First-principles data

BiMgF6 (space group R-3) by DFT-r2SCAN → formation energy -2.77 eV/atom
BaAu2SiSe4 (space group I222) by DFT-HSE06 → calculated band gap 1.36 eV
monoclinic BPt$_6$ (space group C2/c) by DFT-r2SCAN → phonon-limited resistivity at 300 K along the best direction in r2SCAN 14.40 μΩ cm
trigonal MgN$_2$Zn$_2$ (space group P-3m1) by optB86b-vdW → volume 11.0 Å³/atom
tetragonal PbSc$_2$Te$_4$ (space group I4$_1$/amd) by r2SCAN+rVV10 → net magnetic moment 0.00 μB/atom
rhombohedral GaSc$_4$Zn$_3$ (space group R-3m) by isotropic Eliashberg theory in r2SCAN → superconducting temperature by isotropic Eliashberg theory in r2SCAN 0.0 K
LaCoNi4 (space group Cmmm), (100) surface by DFT-r2SCAN → work function 3.68 eV
monoclinic CdCu$_2$Se$_2$SnTe$_2$ (space group C2), pair: Se Te by a learned potential → cost of the cheapest exchange of two atoms by a learned potential, in cells that it relaxed and DFT didn't 0.05 eV, height of the lowest other order in the smallest cells, or in any if it lies clearly below the crystal, by a learned potential, in cells that it relaxed and DFT didn't 8 meV per atom
Co2Al (space group P4/mmm) by DFT-r2SCAN → net magnetic moment 0.83 μB/atom
rhombohedral InMg$_2$O$_6$Sb (space group R3) by DFT-HSE06 → calculated least direct gap 4.17 eV
tetragonal HgZr (space group P4/mmm) by r2SCAN, for the best-conducting or the mean polarisation (remark: above a zero of ε1 at 1.86 eV that is too damped to count) → energy of the lowest plasmon for the best-conducting or the mean polarisation 13.71 eV
alpha-MnO$_2$ by HSE06 with independent particles → Abbe number on HSE06's bands 11.8, electronic permittivity by independent particles on HSE06's bands 5.61, absorption coefficient at 193 nm on HSE06's bands 106.40 per μm
double perovskite SmBa2SbO6 by r2SCAN with the gap of HSE06, with independent particles → film's extinction coefficient k at 193 nm 0.05, film's refractive index n at 193 nm 2.63
orthorhombic BiInTe (space group Pnma) by Boltzmann equation in r2SCAN → share of the lattice thermal conductivity that is tunnelling between modes at 300 K by the Boltzmann equation in r2SCAN 1.81 %, ratio of the best direction's lattice thermal conductivity to the worst's at 300 K by the Boltzmann equation in r2SCAN 4.67, lattice thermal conductivity in its worst direction at 300 K by the Boltzmann equation in r2SCAN 0.94 W/(m K), mean width of the phonons, as a share of their frequency, at 300 K by the Boltzmann equation in r2SCAN 1.00 %, mean lattice thermal conductivity in r2SCAN at 300 K 2.32 W/(m K)
wolframite NiO$_4$W by DFT-r2SCAN → lowest optical vibration at Γ 98 cm⁻¹
tetragonal BeCu$_2$SiTe$_4$ (space group I-42m) by r2SCAN+rVV10 → lattice thermal conductivity along a at 300 K by the Boltzmann equation in r2SCAN 15.83 W/(m K), lattice thermal conductivity along b at 300 K by the Boltzmann equation in r2SCAN 15.83 W/(m K), lattice thermal conductivity along c at 300 K by the Boltzmann equation in r2SCAN 12.27 W/(m K), free path beyond which half of the heat is carried at 300 K by the Boltzmann equation in r2SCAN 178.8 nm, mean lattice thermal conductivity with one isotope of each element at 300 K by the Boltzmann equation in r2SCAN 15.21 W/(m K), share of the heat-carrying phonons' scattering that is by four-phonon collisions at 300 K by the Boltzmann equation in r2SCAN 15.0 %